Calculated properties

According to HSE06, the (Sc_{Hf}–Nb_{Hf}) defect complex in monoclinic hafnium dioxide [P21/c] (charge -1, spin 1/2, about C1 symmetry, nucleus: Nb with 7 O at 1.96 to 2.28 Å, part of the defect and with the most spin) (remark: transition-metal guests' couplings missed their lab check; the orbital term is left out, and may be large) has an axial part (A∥ − A_iso)/2 of the niobium-93 hyperfine tensor of 113 MHz.
According to HSE06, the (F_{i}–Nb_{Zr}) defect complex in monoclinic zirconium oxide (charge -1, spin 1/2, about C1 symmetry, nucleus: Nb with 7 O at 1.97 to 2.39 Å, part of the defect and with the most spin) (remark: transition-metal guests' couplings missed their lab check; the orbital term is left out, and may be large) has an axial part (A∥ − A_iso)/2 of the niobium-93 hyperfine tensor of -98.9 MHz.